DFT results

[r2SCAN with a full core hole] InGaZnO4 in the amorphous phase, O atom (of a hydroxyl; neighbours Ga at 2.00 Å (which has 5 O), In at 2.28 Å (5 O); H at 0.982 Å; 0.98 Å from the defect) at interstitial H (charge +1; as a hydroxyl; nearest metals Ga at 2.4 Å, In at 2.6 Å, Ga at 2.8 Å, Ga at 2.9 Å and Zn at 3.0 Å) (remark: such values missed their lab check; a learned potential made the glass; includes a lasting rearrangement of the glass): O K-edge XAS onset shift vs. the same atom in the defect-free structure = 1.64 eV, E_centroid(with defect) − E_centroid(without defect) for the same atom's O K-edge absorption = 0.58 eV